First-principles data

The (0001) surface plane of trigonal LaAl2Si2 (lanthanum aluminum silicide) [P-3m1, #164] was studied in DFT-r2SCAN, where its surface energy equals 0.90 J/m2. Within DFT-r2SCAN, the (331) surface plane of cubic MgRhSb (magnesium rhodium antimonide) [F-43m, #216] is found to have a surface energy of 1.05 J/m2.